Calculated properties

Task: estimate the r2SCAN on HSE06 geometries result for the point defect Hg_Al in aluminum nitride (charge +1, spin 1, about Cs symmetry, nucleus: Al with 4 N at 1.87 to 1.89 Å, 1.89 Å from the atom with the most spin, mean of 2 alike) (remark: the sign means little, as η is near 1).
Answer: ²⁷Al CQ 3.27 MHz